InGaZnO₄ (amorphous), reaction Ga-O + CH3OH → Ga-OCH3 + H-O of one molecule with one Ga-O bond, at one 1.86 Å bond picked as typical, with the attacked Ga bonded to 5 O, and the leaving O to 2 Ga, 1 In and 1 Zn at angles of 91°, 100° and 158° to the bond by rev-vdW-DF2 on r2SCAN+rVV10 geometries (remark: barely checked against measurements; a learned potential made the glass; other bonds change too; probably about 0.2 eV too low, to judge by coupled cluster on molecules; the search is unsure in glasses with a metal; the attacked bond doesn't fully break; includes a lasting rearrangement of the glass) -> transition state energy ETS (referenced to the free gas and pristine glass) 2.92 eV
amorphous GeSe, reaction Ge-Ge + HCl → Ge-Cl + H-Ge of one molecule with one Ge-Ge bond, at one 2.52 Å bond picked as typical, with the attacked Ge bonded to 4 Ge, and the leaving Ge to 2 Se and 2 Ge at angles of 85°, 114° and 120° to the bond by rev-vdW-DF2 on r2SCAN+rVV10 geometries (remark: barely checked against measurements; a learned potential made the glass; other bonds change too; probably about 0.2 eV too low, to judge by coupled cluster on molecules) -> transition state energy ETS (referenced to the free gas and pristine glass) 1.61 eV, activation energy relative to the molecule's lowest-energy state next to the bond 1.02 eV
hydrogenated a-C containing 36 atom % H (C₉₆H₅₄ supercell), reaction C=C + HBr → C(Br)-CH of one molecule with one C=C bond, at one 1.35 Å bond picked for a low transition state, with the attacked C bonded to 1 H and 2 C, and the double bond's other C to 1 H and 2 C at angles of 118° and 125° to the bond by rev-vdW-DF2 on r2SCAN+rVV10 geometries (remark: barely checked against measurements; the glass is a bond-switching model; probably about 0.2 eV too low, to judge by coupled cluster on molecules; the highest of 2 saddles) -> transition state energy ETS (referenced to the free gas and pristine glass) 0.44 eV
SiO₂ (amorphous, OH surface density 4.1/nm²), etch step (*O)3SiF + HCl(g) + H2O(g) → (*O)2SiClF + *OH + H2O(g) (HCl breaking the Si-O back bond, with H2O as the proton's relay), at the Si that starts bonded to F at 1.58, O at 1.60, O at 1.61 and O at 1.63 Å, whose 1.63 Å bond breaks, 1.45 nm² cell by HSE06-D3(BJ)//r2SCAN+rVV10 with a ωB97M-V cluster correction (remark: r2SCAN+rVV10 missed its lab check on barriers; a lower path may exist; one patch of a glass that a learned potential made; one site of one small amorphous model; the reference surface relaxed to a lower form; the surface is metastable, as it has a lower form) -> transition-state energy relative to the separated reactants 0.24 eV